According to G0W0@ωB97X-D3(BJ)//ωB97X-D3(BJ), gaseous SF3Cl (name: chlorotrifluorosulfur) has a binding energy of occupied level 1 (counted from the highest, with levels of like energy grouped) of 12.3 eV, a binding energy of occupied level 2 (counted from the highest, with levels of like energy grouped) of 12.9 eV, a binding energy of occupied level 3 (counted from the highest, with levels of like energy grouped) of 13.6 eV, a binding energy of occupied level 4 (counted from the highest, with levels of like energy grouped) of 14.7 eV, a binding energy of occupied level 5 (counted from the highest, with levels of like energy grouped) of 14.9 eV and a binding energy of occupied level 6 (counted from the highest, with levels of like energy grouped) of 15.7 eV.

According to HSE06 hybrid DFT, the Cr_i defect in argutite (germanium dioxide) (at the lowest point of the migration energy curve) (remark: a rival form or path lies close; the supercell may bias an open shell's anisotropy; not checked against measurements) has a lowest principal value of the elastic dipole (positive if it expands the crystal) (charge +3, Fermi level at the valence band top) of 11.7 eV, a middle principal value of the elastic dipole (positive if it expands the crystal) (charge +3, Fermi level at the valence band top) of 24.0 eV and a highest principal value of the elastic dipole (positive if it expands the crystal) (charge +3, Fermi level at the valence band top) of 42.0 eV.

According to DFT (PBEsol), the solute element Ru at the (110)-oriented free surface of W (tungsten) (space group Im-3m) ((5 4 -1) vicinal slab, no reconstruction, steps ∥ [1-11], terraces 11.6 Å across, 1 Ru/8.2 Å of step, Ru-for-W substitution in the surface layer at mid-terrace) (remark: converged only to about 0.04 eV) has a change in the work function from the clean surface's of -0.01 eV.

At the B2GP-PLYP-D3(BJ)//ωB97X-D3(BJ) level, gaseous CrO2Br (name: bromodioxochromium) (remark: not checked against measurements; spin-contaminated; this method's vertical and adiabatic electronic energies are in an impossible order, so at least one is poor) shows an adiabatic electron affinity of 3.03 eV.

At the r2SCAN+rVV10//rev-vdW-DF2 level, SiH2Cl2 on the Ni/Si-terminated (111) surface of NiSi at an initial CH2CHCH2 coverage of 1.7 nm⁻² (supercell area of 1.16 nm²) (remark: the same calculation in rev-vdW-DF2 missed its lab check on clean surfaces) shows an adsorption energy (negative if bound) of -0.44 eV and a change in adsorption energy from the clean surface (positive if weaker) of -0.02 eV.

At the B3LYP-D4/C-PCM level, the first transition state in the aqueous cleavage of the Si-O bond of Si(C(CH3)3)(OH)2-OSiH3 (a cluster model of a low-k film or a silane's monolayer) by HF with H3O⁺ (3 further explicit waters, etchant at 1 mol/L, its parts already together, associative path; at this point: Si-F forms and 3 H transfers) shows a Si-O distance (bond to the leaving group) of 1.619 Å, a magnitude of the imaginary frequency of 250 cm-1, a Si-F distance (forming bond) of 2.278 Å and an angle between the forming bond and the bond to the leaving group of 83 degrees.

At the PBE0-D3(BJ)/SMD//B3LYP-D4 level, neutral Si–O bond hydrolysis in SiF3–OSi(OH)3 (SiO2 cluster model) in water (neat H₂O, associative path, 6 added explicit H₂O) (remark: this method missed its lab check) shows a Gibbs energy barrier at 25 °C (largest rise from the reactants or any minimum reached first) of 32.3 kJ/mol and a log10 of the Eyring rate per bond in s⁻¹ (25 °C, in pure water) of 7.1.

At the RPBE on rescaled r2SCAN geometries level, the interstitial-interstitial C–H complex in Mo (molybdenum) (space group Im-3m) (108-site supercell, pair separation 3.92 Å, 1 common host neighbor, C coordinated by 6 Mo and H by 4 Mo) (remark: not checked against measurements; the interaction reaches far, so further shells and periodic images may matter) shows a binding energy (positive if they attract) of 0.098 eV.

At the r2SCAN molecular dynamics level, the recoil ejection of SO3 from the surface of monolayer of MoS2, then modified (S replaced by 2 O: 5.7 per nm²) (kick along the outward normal to the group SO3 as a whole with ligands that it shared with its neighbours, which has 1 S-O and 1 O-Mo bonds to the surface and whose S lies 0.71 Å below the highest atom, 1.40 nm² cell at 0 K, one trajectory after a recoil of 2.007 eV) (remark: may be off, as the trajectory didn't conserve energy well) shows a largest displacement in the slab (as the SO3 comes clear) of 0.86 Å.

At the HSE06 hybrid DFT level, N on O's site near the interface of amorphous HfO2 on amorphous In3GaZn2O8 (0.5 Å into the amorphous HfO2 from interface 1, at a site bonded to 2 Hf + 1 In + 1 Zn) (remark: one site in one model; a metastable level; not converged with the cell's size; this method missed its lab check) shows a transition level above valence band of amorphous In3GaZn2O8 (+2/-1) of 1.32 eV.

At the r2SCAN meta-GGA level, an extra Ag atom in amorphous Zr2Al2O7 (charge 0, mean over cells) (remark: a learned potential made the glass; charge or spin leaves the guest in some cells) shows a Bader charge of Ag (at the start of migration) of 0.43 e, a net spin moment (at the start of migration) of 1 μB, a distance from Ag to its nearest atom (at the start of migration) of 2.31 Å and a strain energy of the glass (at the start of migration) of 1.80 eV.

According to r2SCAN ΔSCF, Au on Ti's site in tetragonal SrTiO3 (space group I4/mcm) (charge -1, atom: Au with 6 O at 1.99 to 2.34 Å, part of the defect) (remark: such values missed their lab check, which had only other elements; the frozen core may make Au's shifts too large) has a core-level Au 4f binding-energy shift (relative to Au on Ti's site at charge -3) of 1.82 eV, an initial-state part of the Au 4f shift (relative to Au on Ti's site at charge -3) of 2.36 eV and a final-state (screening) part of the Au 4f shift (relative to Au on Ti's site at charge -3) of -0.54 eV.

At the RPBE on rescaled rev-vdW-DF2 geometries level, H out-diffusion at the ferromagnetic Ni(100) surface (H coverage 1.8 nm⁻², lowest-energy subsurface site (depth ≤ 2.15 Å) → lowest-energy adsorption site) (remark: the same calculation in rev-vdW-DF2 missed its lab check) shows an overall barrier (without zero-point energy) of 0.32 eV.

According to r2SCAN meta-GGA, an O atom (bonded to 1 In and 3 Zn; 2.86 Å from the defect) at an O vacancy (charge 0; the missing O was bonded to 2 In and 2 Zn; nearest metals Zn at 1.5 Å, Zn at 1.6 Å, In at 2.3 Å, In at 2.6 Å and Zn at 2.9 Å) in amorphous In-Zn oxide (In:Zn = 1:2) (remark: not checked against measurements; a learned potential made the glass; with the core hole its sign may differ) has an initial-state O 1s binding-energy shift (relative to its element's mean in the defect-free film) of -0.24 eV and an initial-state O 1s binding-energy shift (relative to the same atom without the defect) of 0.05 eV.

According to DD-r2SCAN, the Ni_B defect in c-boron arsenide (N↑ − N↓ equivalent to 2 μB at q = -1 and 1 μB at q = -2) has a transition level above valence band (-1/-2) of 1.67 eV and a transition level below conduction band (-1/-2) of 0.21 eV.

At the r2SCAN meta-GGA level, a Zn atom (bonded to 4 O; 3.36 Å from the defect) at interstitial H (charge +1; as a hydroxyl; nearest metals Ga at 2.2 Å, Ga at 2.4 Å, Zn at 2.5 Å, In at 3.0 Å and In at 3.0 Å) in non-crystalline In–Ga–Zn oxide with [In]:[Ga]:[Zn] = 3:2:1 (remark: not checked against measurements; a learned potential made the glass; without the cell's charged background, about 0.2 eV higher per unit of positive charge; with the core hole its sign may differ) shows an initial-state Zn 1s binding-energy shift (relative to its element's mean in the defect-free film) of 0.25 eV and an initial-state Zn 1s binding-energy shift (relative to the same atom without the defect) of 0.12 eV.

At the r2SCAN on r2SCAN+rVV10 geometries level, an antipolar Pbca Hf0.5Zr0.5O2 (010) slab in vacuum (6 cation layers) (Miller indices referred to a 10.0 × 5.2 × 5.1 Å cell, alternating Hf and Zr planes, 2 O replaced by NH per 51 Å² cell on each surface) (remark: not checked against measurements) shows a surface energy (mean of both faces, relative to the crystal and free NH3 and H2O at 0 K) of 2.42 J/m², an energy relative to the bulk monoclinic (P21/c) phase and free NH3 and H2O at 0 K of 680.8 meV per cation and an energy of the crystal that it was cut from relative to the bulk monoclinic (P21/c) phase of 40.9 meV per cation.

At the detailed balance with unit sticking on rev-vdW-DF2 level, SiH3I adsorbed on Sc/Si-terminated ScSi(010) (axes c < a < b) (remark: this method missed its lab check on binding energies; a pose with a barely broken bond is lower; some starts fell apart, so it may be short-lived) shows a log10 of the desorption rate constant in s⁻¹ (200 °C) of -3.7, a log10 of the desorption rate constant in s⁻¹ (300 °C) of -0.2 and a log10 of the desorption rate constant in s⁻¹ (400 °C) of 2.1.

At the DFT (PBEsol) level, the band of the bend of CH bonded to two C (mixed with the C-C stretch of CH bonded to two C; O-C stretch of CH3 bonded to O; the 3rd highest in wavenumber of 8 such; one mode per cell) at the reacting site after the step O-H* + SiPh(OMe)3 → O-SiPh(OMe)2* + MeOH on α-cristobalite SiO2(101) with 4.9 single silanols per nm² (1.6 nm² cell) (remark: not checked against measurements; another conformer than in r2SCAN+rVV10; the product may have lower forms) shows an infrared intensity (per cell, field normal to the surface) of 7.3 km/mol.

At the r2SCAN meta-GGA level, a single interstitial Nb atom in a-W36Si14N50 (seeded in the largest open-volume sites and relaxed, site-averaged) (remark: this method missed its lab check; a learned potential made the glass; the electronic state varies in some hops; other atoms move most in some hops; single hops understate the barrier to diffusion) shows a barrier of the easiest single hop of 1.55 eV and a solution energy at the easiest hop's saddle (against bulk Nb) of 0.46 eV.

At the DD-PBE0 on HSE06 geometries level, the (Te_Si + In_Si) complex in silicon-I (charge 0, spin 1/2, about C3v symmetry, nucleus: Si with 4 Si at 2.35 to 2.36 Å, 3.63 Å from the atom with the most spin, mean of 6 alike) (remark: the cell is far too small for this state) shows a net spin on the atom (in its Voronoi cell) of 0.011 electrons.

At the DD-PBE0 on HSE06 geometries level, the (N_O + F_O) complex in rutile tin dioxide (charge +1, spin 1/2, about C2v symmetry, nucleus: Sn with 5 O at 2.03 to 2.07 Å and 1 N at 2.15 Å, 2.15 Å from the atom with the most spin) (remark: the isotropic part lacks core polarization) shows an isotropic ¹¹⁹Sn hyperfine coupling a of 241 MHz and an axial ¹¹⁹Sn hyperfine coupling b (A∥ = a + 2b) of 8.38 MHz.

According to r2SCAN+rVV10 on r2SCAN geometries, a single Ge impurity in porous organosilicate glass (SiCOH) with methyl groups numbering two-thirds of the Si atoms (EF at midgap) (remark: not checked against measurements; the glass is a bond-switching model; no lower charge was tried) has a most stable charge state of 0.00 e.

According to rev-vdW-DF2//r2SCAN+rVV10, the reaction Ag* + Cl* + Hhfac(g) → Ag vacancy + Ag(hfac)(g) + HCl(g) at a top Ag atom (originally bonded to 4 Cl) on (100) AgCl (1.81 nm² supercell) (remark: r2SCAN+rVV10 missed its lab check on which materials etch; the whole slab distorted, so it may not be the real surface) has an overall reaction energy per atom removed of 2.79 eV.